First-principles data

PBE predicts that La2MnCo3 (space group R-3m) has a formation energy of 0.00 eV/atom.
r2SCAN+U gives KNa2CrF6 (space group P4mm) a magnetic moment of 0.00 Bohr magnetons per atom.
r2SCAN+rVV10 predicts that 3R-MoS₂ has an exfoliation energy of 22.3 meV Å⁻².
r2SCAN+rVV10 predicts that Cl₂CoI₂Li₂ (space group Cmmm) has a calculated minimum direct band gap of 1.09 eV.